Computed values

1. rutile-phase TiO2 doped substitutionally with 1 Pb in place of Ti and interstitially with 2 H per 8 formula units, minimum-energy configuration among those examined, no residual stress, sp. gr. Cm: r2SCAN+rVV10 (remark: not checked against measurements) mean bond length of Ti 1.926 Å, shortest bond of Ti 1.812 Å, effective coordination number of Ti 5.2, largest displacement of Ti from its ideal site 0.54 Å, mean bond length of Pb 2.410 Å, shortest bond of Pb 2.343 Å
2. amorphous In-Ga-Zn oxide (In:Ga:Zn = 3:1:1), In atom (bonded to 6 O; to 5 O without the defect; 2.73 Å from the defect) at interstitial H (charge -1; as a hydroxyl; nearest metals In at 2.7 Å, In at 2.7 Å, In at 3.0 Å, In at 3.3 Å and In at 3.5 Å): LAK on r2SCAN geometries (remark: such values missed their lab check, which had only other elements; a learned potential made the glass; it may ionize in a larger cell; metals trap two of the electrons, and in HSE06 such forms are almost never as stable as charge +1; the sign means little, as η is near 1) quadrupole coupling C_Q of ¹¹⁵In 236 MHz
3. intermediate in the aqueous cleavage of the Si-Cl bond of Si(OSiH3)(OH)2-Cl (a cluster model of SiO2 with leftover Cl) by water (helped by HF), 3 further explicit waters, etchant at 1 mol/L, associative path; at this point: adduct: ωB97M-V/SMD//B3LYP-D4 Si-Cl Wiberg bond order (bond to the leaving group) 0.44, intrinsic atomic orbital charge on the central Si 1.82 e, intrinsic atomic orbital charge on the leaving Cl -0.62 e
4. oxygen vacancy (V_O) close to the interface between amorphous HfO2 and amorphous InGaZnO4, 1.5 Å into the amorphous HfO2 from interface 2, total charge 0, reaction: the O vacancy + H2 → 2 H on its cations: DFT-HSE06 (remark: one path at one site in one model; not checked against measurements) energy of the transition state relative to the neutral site alone and H2 in the gas 1.32 eV, energy of the final state relative to the neutral site alone and H2 in the gas 0.22 eV